Simulation summary

We ran transition-state theory on ωB97M-V//r²SCAN+rVV10 on the reaction Ru(CO)3(dmbd·H)* + H2 → Ru(CO)2(dmbd·H)(H2)* + CO on methylated amorphous SiO2 (a model of SiOCH), with 2.8 Si-CH3 and 1.4 OH per nm², carrying the product of O-H* + Ru(dmbd)(CO)3 → O-Ru(CO)3(dmbd·H)* (surface cell area 1.45 nm², p = 10 Pa) (remark: not checked against measurements; one patch of a glass that a learned potential made; the ligand could probably leave far faster unaided; the saddle may be that of another motion; the slab may have a lower form; with estimated vibrations) and found that its log10 of the net rate per site in s⁻¹, ignoring competing reactions (150 °C) is -11.1, its log10 of the net rate per site in s⁻¹, ignoring competing reactions (250 °C) is -8.2, its log10 of the net rate per site in s⁻¹, ignoring competing reactions (350 °C) is -6.3 and its log10 of the net rate per site in s⁻¹, ignoring competing reactions (450 °C) is -4.9.